spinel zinc rhodate, temperature: 300, mass of: Rh, mass: 27.0
functional: Boltzmann equation in r2SCAN, with Rh's mass set to 27
relative coherence contribution to the lattice thermal conductivity at 300 K (BTE, r2SCAN, one element's mass changed): 1.56 %
r2SCAN BTE 4ph share of heat-carrying phonon scattering at T = 300 K with mass substitution on one element: 3.7 %
mean free path above which phonons carry half of the heat at 300 K (Boltzmann transport equation, r²SCAN, altered mass for one element): 243.0 nm
lattice thermal conductivity along the a axis at 300 K from the Boltzmann transport equation in r2SCAN with the atomic mass of one element changed: 34.29 W m⁻¹ K⁻¹
b-axis lattice thermal conductivity at 300 K (BTE, r2SCAN) with the atomic mass of one element changed: 34.29 W m⁻¹ K⁻¹
κ_ph ∥ c (300 K, phonon BTE, DFT-r2SCAN, modified mass for one element): 34.29 W m⁻¹ K⁻¹

MgBe₂Se₃ [Cc, no. 9], temperature: 300, grain: 20, mass of: Mg, mass: 112.4
functional: Boltzmann equation in r2SCAN, with Mg's mass set to 112.4
relative coherence contribution to the lattice thermal conductivity at 300 K (BTE, r2SCAN, one element's mass changed): 1.18 %
r2SCAN BTE 4ph share of heat-carrying phonon scattering at T = 300 K with mass substitution on one element: 5.7 %
mean free path above which phonons carry half of the heat at 300 K (Boltzmann transport equation, r²SCAN, altered mass for one element): 194.4 nm
lattice thermal conductivity along the a axis at 300 K from the Boltzmann transport equation in r2SCAN with the atomic mass of one element changed: 10.15 W m⁻¹ K⁻¹
b-axis lattice thermal conductivity at 300 K (BTE, r2SCAN) with the atomic mass of one element changed: 9.77 W m⁻¹ K⁻¹
κ_ph ∥ c (300 K, phonon BTE, DFT-r2SCAN, modified mass for one element): 9.92 W m⁻¹ K⁻¹

delafossite silver gallate [R3̄m, no. 166], temperature: 300, mass of: Ga, mass: 39.6
functional: Boltzmann equation in r2SCAN, with Ga's mass set to 39.6
relative coherence contribution to the lattice thermal conductivity at 300 K (BTE, r2SCAN, one element's mass changed): 0.74 %
r2SCAN BTE 4ph share of heat-carrying phonon scattering at T = 300 K with mass substitution on one element: 15.1 %
mean free path above which phonons carry half of the heat at 300 K (Boltzmann transport equation, r²SCAN, altered mass for one element): 41.4 nm
lattice thermal conductivity along the a axis at 300 K from the Boltzmann transport equation in r2SCAN with the atomic mass of one element changed: 24.83 W m⁻¹ K⁻¹
b-axis lattice thermal conductivity at 300 K (BTE, r2SCAN) with the atomic mass of one element changed: 24.83 W m⁻¹ K⁻¹
κ_ph ∥ c (300 K, phonon BTE, DFT-r2SCAN, modified mass for one element): 32.08 W m⁻¹ K⁻¹

CdSb4O9 [P2/c], temperature: 300, mass of: Sb, mass: 209.0
functional: Boltzmann equation in r2SCAN, with Sb's mass set to 209
relative coherence contribution to the lattice thermal conductivity at 300 K (BTE, r2SCAN, one element's mass changed): 14.31 %
r2SCAN BTE 4ph share of heat-carrying phonon scattering at T = 300 K with mass substitution on one element: 7.4 %
mean free path above which phonons carry half of the heat at 300 K (Boltzmann transport equation, r²SCAN, altered mass for one element): 43.6 nm
lattice thermal conductivity along the a axis at 300 K from the Boltzmann transport equation in r2SCAN with the atomic mass of one element changed: 2.10 W m⁻¹ K⁻¹
b-axis lattice thermal conductivity at 300 K (BTE, r2SCAN) with the atomic mass of one element changed: 2.11 W m⁻¹ K⁻¹
κ_ph ∥ c (300 K, phonon BTE, DFT-r2SCAN, modified mass for one element): 3.10 W m⁻¹ K⁻¹

Cd2Zn2TeSe3 [C2], temperature: 300, mass of: Cd, mass: 200.6
functional: Boltzmann equation in r2SCAN+rVV10, with Cd's mass set to 200.6
relative coherence contribution to the lattice thermal conductivity at 300 K (BTE, r2SCAN, one element's mass changed): 2.04 %
r2SCAN BTE 4ph share of heat-carrying phonon scattering at T = 300 K with mass substitution on one element: 16.5 %
mean free path above which phonons carry half of the heat at 300 K (Boltzmann transport equation, r²SCAN, altered mass for one element): 161.6 nm
lattice thermal conductivity along the a axis at 300 K from the Boltzmann transport equation in r2SCAN with the atomic mass of one element changed: 3.72 W m⁻¹ K⁻¹
b-axis lattice thermal conductivity at 300 K (BTE, r2SCAN) with the atomic mass of one element changed: 3.57 W m⁻¹ K⁻¹
κ_ph ∥ c (300 K, phonon BTE, DFT-r2SCAN, modified mass for one element): 3.65 W m⁻¹ K⁻¹

trirutile magnesium antimonate, temperature: 300, mass of: Sb, mass: 300.0
functional: Boltzmann equation in r2SCAN, with Sb's mass set to 300
relative coherence contribution to the lattice thermal conductivity at 300 K (BTE, r2SCAN, one element's mass changed): 0.94 %
r2SCAN BTE 4ph share of heat-carrying phonon scattering at T = 300 K with mass substitution on one element: 2.5 %
mean free path above which phonons carry half of the heat at 300 K (Boltzmann transport equation, r²SCAN, altered mass for one element): 143.4 nm
lattice thermal conductivity along the a axis at 300 K from the Boltzmann transport equation in r2SCAN with the atomic mass of one element changed: 26.46 W m⁻¹ K⁻¹
b-axis lattice thermal conductivity at 300 K (BTE, r2SCAN) with the atomic mass of one element changed: 26.46 W m⁻¹ K⁻¹
κ_ph ∥ c (300 K, phonon BTE, DFT-r2SCAN, modified mass for one element): 29.12 W m⁻¹ K⁻¹

MgCd₃Se₄ [P4̄3m, no. 215], temperature: 300, grain: 20, mass of: Mg, mass: 112.4
functional: Boltzmann equation in r2SCAN+rVV10, with Mg's mass set to 112.4
relative coherence contribution to the lattice thermal conductivity at 300 K (BTE, r2SCAN, one element's mass changed): 2.78 %
r2SCAN BTE 4ph share of heat-carrying phonon scattering at T = 300 K with mass substitution on one element: 36.9 %
mean free path above which phonons carry half of the heat at 300 K (Boltzmann transport equation, r²SCAN, altered mass for one element): 121.0 nm
lattice thermal conductivity along the a axis at 300 K from the Boltzmann transport equation in r2SCAN with the atomic mass of one element changed: 6.28 W m⁻¹ K⁻¹
b-axis lattice thermal conductivity at 300 K (BTE, r2SCAN) with the atomic mass of one element changed: 6.28 W m⁻¹ K⁻¹
κ_ph ∥ c (300 K, phonon BTE, DFT-r2SCAN, modified mass for one element): 6.28 W m⁻¹ K⁻¹

BaSiN2 [Cmce], temperature: 300, mass of: Ba, mass: 40.0
functional: Boltzmann equation in r2SCAN, with Ba's mass set to 40
relative coherence contribution to the lattice thermal conductivity at 300 K (BTE, r2SCAN, one element's mass changed): 3.81 %
r2SCAN BTE 4ph share of heat-carrying phonon scattering at T = 300 K with mass substitution on one element: 6.1 %
mean free path above which phonons carry half of the heat at 300 K (Boltzmann transport equation, r²SCAN, altered mass for one element): 26.9 nm
lattice thermal conductivity along the a axis at 300 K from the Boltzmann transport equation in r2SCAN with the atomic mass of one element changed: 12.09 W m⁻¹ K⁻¹
b-axis lattice thermal conductivity at 300 K (BTE, r2SCAN) with the atomic mass of one element changed: 5.52 W m⁻¹ K⁻¹
κ_ph ∥ c (300 K, phonon BTE, DFT-r2SCAN, modified mass for one element): 10.95 W m⁻¹ K⁻¹

ZnSiAsP [Cc, no. 9], temperature: 300, mass of: P, mass: 74.9
functional: Boltzmann equation in r2SCAN, with P's mass set to 74.9
relative coherence contribution to the lattice thermal conductivity at 300 K (BTE, r2SCAN, one element's mass changed): 0.50 %
r2SCAN BTE 4ph share of heat-carrying phonon scattering at T = 300 K with mass substitution on one element: 7.9 %
mean free path above which phonons carry half of the heat at 300 K (Boltzmann transport equation, r²SCAN, altered mass for one element): 263.1 nm
lattice thermal conductivity along the a axis at 300 K from the Boltzmann transport equation in r2SCAN with the atomic mass of one element changed: 24.03 W m⁻¹ K⁻¹
b-axis lattice thermal conductivity at 300 K (BTE, r2SCAN) with the atomic mass of one element changed: 23.63 W m⁻¹ K⁻¹
κ_ph ∥ c (300 K, phonon BTE, DFT-r2SCAN, modified mass for one element): 24.46 W m⁻¹ K⁻¹

MgZn₃Te₄ [I4̄2m, no. 121], temperature: 300, mass of: Mg, mass: 65.4
functional: Boltzmann equation in r2SCAN, with Mg's mass set to 65.4
relative coherence contribution to the lattice thermal conductivity at 300 K (BTE, r2SCAN, one element's mass changed): 1.19 %
r2SCAN BTE 4ph share of heat-carrying phonon scattering at T = 300 K with mass substitution on one element: 17.8 %
mean free path above which phonons carry half of the heat at 300 K (Boltzmann transport equation, r²SCAN, altered mass for one element): 299.7 nm
lattice thermal conductivity along the a axis at 300 K from the Boltzmann transport equation in r2SCAN with the atomic mass of one element changed: 11.91 W m⁻¹ K⁻¹
b-axis lattice thermal conductivity at 300 K (BTE, r2SCAN) with the atomic mass of one element changed: 11.91 W m⁻¹ K⁻¹
κ_ph ∥ c (300 K, phonon BTE, DFT-r2SCAN, modified mass for one element): 11.41 W m⁻¹ K⁻¹

BaMg₅As₄ [P3̄m1, no. 164], temperature: 300, mass of: Ba, mass: 24.3
functional: Boltzmann equation in r2SCAN+rVV10, with Ba's mass set to 24.3
relative coherence contribution to the lattice thermal conductivity at 300 K (BTE, r2SCAN, one element's mass changed): 11.96 %
r2SCAN BTE 4ph share of heat-carrying phonon scattering at T = 300 K with mass substitution on one element: 15.9 %
mean free path above which phonons carry half of the heat at 300 K (Boltzmann transport equation, r²SCAN, altered mass for one element): 7.9 nm
lattice thermal conductivity along the a axis at 300 K from the Boltzmann transport equation in r2SCAN with the atomic mass of one element changed: 1.93 W m⁻¹ K⁻¹
b-axis lattice thermal conductivity at 300 K (BTE, r2SCAN) with the atomic mass of one element changed: 1.93 W m⁻¹ K⁻¹
κ_ph ∥ c (300 K, phonon BTE, DFT-r2SCAN, modified mass for one element): 1.65 W m⁻¹ K⁻¹

scheelite-type yttrium vanadate [I4₁/a, no. 88], temperature: 300, grain: 20, mass of: Y, mass: 175.0
functional: Boltzmann equation in r2SCAN, with Y's mass set to 175
relative coherence contribution to the lattice thermal conductivity at 300 K (BTE, r2SCAN, one element's mass changed): 5.13 %
r2SCAN BTE 4ph share of heat-carrying phonon scattering at T = 300 K with mass substitution on one element: 3.1 %
mean free path above which phonons carry half of the heat at 300 K (Boltzmann transport equation, r²SCAN, altered mass for one element): 35.3 nm
lattice thermal conductivity along the a axis at 300 K from the Boltzmann transport equation in r2SCAN with the atomic mass of one element changed: 6.75 W m⁻¹ K⁻¹
b-axis lattice thermal conductivity at 300 K (BTE, r2SCAN) with the atomic mass of one element changed: 6.75 W m⁻¹ K⁻¹
κ_ph ∥ c (300 K, phonon BTE, DFT-r2SCAN, modified mass for one element): 5.55 W m⁻¹ K⁻¹

Ca2ScSbO6 [P21/c], temperature: 300, mass of: Ca, mass: 87.6
functional: Boltzmann equation in r2SCAN, with Ca's mass set to 87.6
relative coherence contribution to the lattice thermal conductivity at 300 K (BTE, r2SCAN, one element's mass changed): 7.60 %
r2SCAN BTE 4ph share of heat-carrying phonon scattering at T = 300 K with mass substitution on one element: 7.9 %
mean free path above which phonons carry half of the heat at 300 K (Boltzmann transport equation, r²SCAN, altered mass for one element): 66.7 nm
lattice thermal conductivity along the a axis at 300 K from the Boltzmann transport equation in r2SCAN with the atomic mass of one element changed: 5.43 W m⁻¹ K⁻¹
b-axis lattice thermal conductivity at 300 K (BTE, r2SCAN) with the atomic mass of one element changed: 5.47 W m⁻¹ K⁻¹
κ_ph ∥ c (300 K, phonon BTE, DFT-r2SCAN, modified mass for one element): 5.79 W m⁻¹ K⁻¹

YTa₃O₉ [P2₁/m, no. 11], temperature: 300, mass of: Y, mass: 10.0
functional: Boltzmann equation in r2SCAN, with Y's mass set to 10
relative coherence contribution to the lattice thermal conductivity at 300 K (BTE, r2SCAN, one element's mass changed): 7.70 %
r2SCAN BTE 4ph share of heat-carrying phonon scattering at T = 300 K with mass substitution on one element: 6.6 %
mean free path above which phonons carry half of the heat at 300 K (Boltzmann transport equation, r²SCAN, altered mass for one element): 24.6 nm
lattice thermal conductivity along the a axis at 300 K from the Boltzmann transport equation in r2SCAN with the atomic mass of one element changed: 4.69 W m⁻¹ K⁻¹
b-axis lattice thermal conductivity at 300 K (BTE, r2SCAN) with the atomic mass of one element changed: 11.35 W m⁻¹ K⁻¹
κ_ph ∥ c (300 K, phonon BTE, DFT-r2SCAN, modified mass for one element): 5.79 W m⁻¹ K⁻¹

Nd3BiO4Cl4 [Pmm2], temperature: 300, mass of: Bi, mass: 90.0
functional: Boltzmann equation in r2SCAN, with Bi's mass set to 90
relative coherence contribution to the lattice thermal conductivity at 300 K (BTE, r2SCAN, one element's mass changed): 6.10 %
r2SCAN BTE 4ph share of heat-carrying phonon scattering at T = 300 K with mass substitution on one element: 7.0 %
mean free path above which phonons carry half of the heat at 300 K (Boltzmann transport equation, r²SCAN, altered mass for one element): 15.8 nm
lattice thermal conductivity along the a axis at 300 K from the Boltzmann transport equation in r2SCAN with the atomic mass of one element changed: 6.23 W m⁻¹ K⁻¹
b-axis lattice thermal conductivity at 300 K (BTE, r2SCAN) with the atomic mass of one element changed: 5.03 W m⁻¹ K⁻¹
κ_ph ∥ c (300 K, phonon BTE, DFT-r2SCAN, modified mass for one element): 1.35 W m⁻¹ K⁻¹

MgCd₂Te₃ [Imm2, no. 44], temperature: 300, mass of: Cd, mass: 200.6
functional: Boltzmann equation in r2SCAN, with Cd's mass set to 200.6
relative coherence contribution to the lattice thermal conductivity at 300 K (BTE, r2SCAN, one element's mass changed): 1.64 %
r2SCAN BTE 4ph share of heat-carrying phonon scattering at T = 300 K with mass substitution on one element: 18.8 %
mean free path above which phonons carry half of the heat at 300 K (Boltzmann transport equation, r²SCAN, altered mass for one element): 205.8 nm
lattice thermal conductivity along the a axis at 300 K from the Boltzmann transport equation in r2SCAN with the atomic mass of one element changed: 3.87 W m⁻¹ K⁻¹
b-axis lattice thermal conductivity at 300 K (BTE, r2SCAN) with the atomic mass of one element changed: 3.12 W m⁻¹ K⁻¹
κ_ph ∥ c (300 K, phonon BTE, DFT-r2SCAN, modified mass for one element): 3.55 W m⁻¹ K⁻¹